DFT results

Task: estimate the HSE06 result for V₂SrO₆ in C2/m (remark: doubtful).
Answer: electron effective mass 1.90 m_e

Q: What does r2SCAN+D3(BJ) give for Ti₂Zr₂SeS₇ in Cm (remark: doubtful)?
A: The electron effective mass is 0.66 m_e.

Task: estimate the r2SCAN result for Ga₃Al₃NP₃As₂ in Pm.
Answer: electron effective mass 0.15 m_e

Q: What does PBEsol give for RbVCl6 in C2/m?
A: The electron effective mass is 1.86 m_e.

Task: estimate the r2SCAN+D3(BJ) result for Lu₂Ge₂O₇ in C2/m.
Answer: electron effective mass 0.41 m_e

Task: estimate the r2SCAN result for ZnMgCd₂STe₃ in Cm.
Answer: electron effective mass 0.18 m_e

Task: estimate the r2SCAN+SOC result for K₂CsCl₃ in Immm.
Answer: electron effective mass 0.45 m_e

Task: estimate the PBEsol result for PbMgAsO4Cl in C2/c.
Answer: electron effective mass 1.54 m_e

Task: estimate the r2SCAN result for Be₈SeO₇ in P3m1.
Answer: electron effective mass 0.59 m_e

Q: What does BEEF-vdW give for Cd₂GeSiP₄ in I4̄?
A: The electron effective mass is 0.11 m_e.

Task: estimate the HISS result for β-TeI.
Answer: electron effective mass 0.33 m_e

Task: estimate the LDA result for Al₂PAs in Pca2₁.
Answer: electron effective mass 0.11 m_e

Task: estimate the AM05 result for ZnHg₂MgSe₄ in I4̄2m.
Answer: electron effective mass 0.05 m_e

Q: What does r2SCAN+D3(BJ) give for an isolated sheet of GaSF in Pnnm (3L)?
A: The electron effective mass is 0.33 m_e.

Q: What does LDA give for SnMg₂SiAs₄ in I4̄?
A: The electron effective mass is 0.08 m_e.

Task: estimate the HSE06+D3(BJ) result for a sheet of Na2ZrCl6 in R-3 (4 layers) (remark: doubtful).
Answer: electron effective mass 2.43 m_e